hexagonal Ba5Ru2O10 [P63/mmc, hexagonal] / r²SCAN / magnetic moment: 0.0 μB per atom